DFT results

[DFT (r2SCAN)] Bi₂CdRhO₆ (R3): E_form = -1.13 eV atom⁻¹
[DFT (r2SCAN)] La₂Cu₄AlGe₃ (P-4m2): E_form = -0.57 eV atom⁻¹
[r2SCAN+rVV10] Rb₃YSc₂Se₆ (C2/m): E_form = -1.92 eV atom⁻¹
[DFT (r2SCAN)] Y₂Co₅Cu₅ (Pmmm): E_form = -0.09 eV atom⁻¹